First-principles data

Formula; Functional; Remark; Valence band offset of PtSe2 with respect to W0.75Mo0.25Se2 [eV]
bilayer with W0.75Mo0.25Se2 on top of platinum diselenide; r2SCAN+rVV10 with HSE06 band edges; this method failed a lab check: barrier for holes; -0.472